compound, symmetry, system, theory, remark, result
indium sulfide (In2S3), I41/amd, "start: r²SCAN, carriers: electrons", "G0W0@r2SCAN, with spin-orbit coupling where it matters, at 300 K", -, electron DOS effective mass (G0W0) 0.18 m_e
tin niobate (SnNb2O6), C2/c, -, r2SCAN+rVV10, -, formation energy -2.65 eV/atom
BePd6Sb2, P-62m, -, DFT (r2SCAN), -, bulk modulus B0 151 GPa
AlGaSrSe4, P4/nbm, -, DFT (r2SCAN), -, V/N 27.1 Å³ per atom
TmKBr4, C2/c, -, r2SCAN+rVV10, -, formation energy -2.05 eV/atom
AsTeSe2, P1, -, hybrid DFT (HSE06), -, calculated VBM–CBM gap 1.33 eV
Ga3Pt8La3, C2/m, -, r2SCAN+rVV10, -, bulk modulus B0 134 GPa
Sc3ZrN3, I-43m, interstitial Br, DFT (r2SCAN), "with one N atom pushed out of its site, with the framework broken", interstitial bromine binding energy -0.52 eV
NiSr2H5 (100) surface, I4mm, -, r2SCAN+rVV10, a learned potential puts a cut that couldn't be used 0.17 J/m² lower, semilocal electron affinity χ = E_vac − EC 2.73 eV; ionization energy (IE) calculated with a semilocal XC functional 3.01 eV
TbAs3Te6, P21/m, -, hybrid DFT (HSE06), 4f levels left out, calculated minimum vertical gap between the valence and conduction bands 0.57 eV
Pt2CuS4, P2/m, -, hybrid DFT (HSE06), -, calculated minimum vertical gap between the valence and conduction bands 1.52 eV; calculated band gap with SOC 1.03 eV; density 7.67 g/cm³; energy above the lowest-energy combination of other phases -4 meV/atom
Ga4Sr3O9, P-1, Na in an interstitial position, a hydrogen-like model (on r2SCAN's band mass), a hydrogen-like estimate, donor transition level below the conduction band minimum 0.06 eV; depth ΔE of the deepest defect level from the closer of Ec and Ev 0.06 eV